Calculations on cubic Ir (111) deposited on tetragonal TiSb$_2$ (112) with r2SCAN+rVV10 yield a work of separation of 3.38 J/m², a shortest distance across of 2.59 Å and a contact potential of 1.09 eV.

With r2SCAN with HSE06 band edges, we obtain for a Nb$_3$Sn contact to ZnTe (001) (remark: this method failed its lab check) an electron barrier of 0.94 eV and a hole barrier of 1.01 eV.

Calculations on Ru (0001) bonded to rock salt-structured MgO (001) with r2SCAN+rVV10 yield a spacing of 2.61 Å.

With r2SCAN+rVV10 with HSE06 band edges, we obtain for an Au (110) contact to PtS$_2$ monolayer (remark: this method failed a lab check: a barrier's change between two contacts, against spectra) an electron barrier of 0.835 eV and a hole barrier of 1.815 eV.

Calculations on P-6m2 WN(0001) on F-43m GaP(111)B with r2SCAN+rVV10 yield a shortest distance across of 2.39 Å and an interface dipole of 0.18 eV.

Calculations on AgMg (110) bonded to BN (0001) (layered boron nitride type) with r2SCAN+rVV10 with HSE06 band edges yield an electron barrier of 2.82 eV.

Calculations on R-3m PdCoO2(01-15) on P63mc CdSe(10-10) with r2SCAN+rVV10 with HSE06 band edges (remark: this method failed a lab check: a barrier's change between two metals on one substrate) yield an electron barrier of -0.15 eV and a hole barrier of 1.61 eV.

With r2SCAN+rVV10, we obtain for tetragonal VNi$_3$ (112) deposited on hexagonal BN (0001) (remark: this method failed a lab check: work of separation) a work of separation of 1.09 J/m².

With r2SCAN+rVV10, we obtain for tetragonal FePt (100) deposited on cubic YZn (100) a work of separation of 4.89 J/m², a shortest distance across of 2.75 Å and a contact potential of 1.87 eV.

With HSE06+SOC, we obtain for Ga$_{0.4375}$In$_{0.5625}$P/GaAs on a (110) GaAs substrate an electron barrier from the first layer into the second of -0.121 eV, a hole barrier from the first layer into the second of -0.425 eV, a theoretical first layer's gap of 1.851 eV and a theoretical second layer's gap of 1.304 eV.

Calculations on a film of amorphous HfSnO$_4$ on GaN with r2SCAN with hybrid band edges (remark: a learned potential made the glass) yield a hole barrier of 1.096 eV.

Calculations on a Ta$_2$Ni contact to Cd$_2$SeTe (001) with r2SCAN meta-GGA yield an interface energy of 0.61 J/m².

With r2SCAN meta-GGA, we obtain for a Nb$_3$Pb contact to diamond (110) an interface energy of 2.80 J/m².

With r2SCAN+rVV10, we obtain for orthorhombic ZrGe$_2$ (010) deposited on cubic Ca$_4$Al$_6$O$_{13}$ (100) a shortest distance across of 2.01 Å and an interface dipole of 2.11 eV.

With r2SCAN meta-GGA, we obtain for a substitutional Sn impurity (Ge or Si site) at the Ge-on-Si(111) interface (1.95 x 10^14 cm^-2) a segregation energy (from the interior of Si) of -0.06 eV, a segregation energy (from the interior of Ge) of -0.09 eV, a partition energy (inside Ge less inside Si) of 0.02 eV and a shift of the band offsets (Ge less Si) of -0.01 eV.

Calculations on cubic TmMg (110) deposited on monoclinic LuTaO$_4$ (010) with r2SCAN+rVV10 (remark: this method failed a lab check: work of separation) yield a work of separation of 1.27 J/m².